DFT results

r²SCAN predicts that a neutral Zn self-interstitial (Znᵢ) in BaGaZn₃ in I4mm, No. 107 (25-atom cell, from the pure elements) has an E_form of 0.91 eV.
B1WC predicts that a neutral Si monovacancy (V_Si) (site 2 of 3) in GeMg₃N₈Si₄ in C2, No. 5 (32-atom cell) has a calculated largest spacing between adjacent energy levels near the Fermi level of 1.457 eV and a calculated energy gap between occupied and unoccupied states of 1.457 eV.